Calculated properties

KSnP (P63mc, hexagonal) by rSCAN -> me* 0.34 m_e